Computed values

At the ωB97M-V/SMD//B3LYP-D4 level, the second transition state in the aqueous cleavage of the Hf-O bond of Hf(OH)3-OAl(OH)2(H2O) (a cluster model of doped or mixed HfO2) by HF2⁻ (3 further explicit waters, etchant at 1 mol/L, a path on which the metal first binds the new group; at this point: Hf-F forms) shows a WBI(Hf–O_leaving) of 0.43 and a WBI(Hf–F, forming) of 0.11. According to ωB97M-V/SMD//B3LYP-D4, the second intermediate of Hf-O bond breaking in the aqueous etching of HfO2 by H3PO4 (modeled with the HfF3-OHf(OH)3 cluster) (3 further explicit waters, etchant at 1 mol/L, a path on which the metal first binds the new group; at this point: with the bond whole and a new group other than water on the metal) has a WBI(Hf–O_leaving) of 0.46, a central Hf atomic charge (IAO) of 1.87 e and a leaving O atom charge (IAO) of -0.81 e. According to ωB97M-V/SMD//B3LYP-D4, the third transition state in the aqueous cleavage of the Hf-O bond of Hf(OSiH3)2(OH)-OSiH3 (a cluster model of a silicate of Hf) by HCl (3 further explicit waters, etchant at 1 mol/L, its parts already together, a path on which the metal first binds the new group; at this point: Hf-O breaks) has a WBI(Hf–O_leaving) of 0.12, a central Hf atomic charge (IAO) of 1.62 e and a leaving O atom charge (IAO) of -0.87 e.